Simulation summary

Formula & Space group & Case & Method & Remark & Result \\
\hline
TaVSn4S2Se10 & - & sheet & DFT (r2SCAN) & - & density of states within about 0.4 eV of the Fermi energy 0.261 states/eV per atom; mixing enthalpy ΔH$_{mix}$ with respect to VSn$_2$SSe$_5$ and TaSn$_2$SSe$_5$ in the same 2D structure -1.363 meV atom⁻¹ \\
Al$_5$P$_2$As$_3$ & I$\bar{4}$m2 & (100) surface, t$_{film}$ = 5.9 Å & WC & - & CBM depth below vacuum 5.08 eV \\
corundum-type gallia & - & (0001) surface, t$_{film}$ = 4.5 Å & PBEsol+D3(BJ) & doubtful: it includes the strain energy of another functional's geometry & surface energy γ 1.97 J/m² \\
MoTaN$_2$ & P$\bar{3}$m1 & (10$\bar{1}$0) surface, t$_{film}$ = 9.9 Å & rev-vdW-DF2 & - & density of states within about 0.2 eV of the Fermi energy 0.407 states/eV per atom \\